When BiInO8Ta2 in P-1, no. 2 is calculated with vdW-DF3-opt1 (remark: doubtful: the cell and its end members may not have kept one structure), the E_mix (ref. BiTaO4 and InTaO4, both P-1) is 2.957 meV per atom.
When BiIn3O16Ta4 in P1, no. 1 is calculated with HSE (remark: doubtful: the cell and its end members may not have kept one structure), the E_mix (ref. BiTaO4 and InTaO4, both P-1) is 18.14 meV per atom.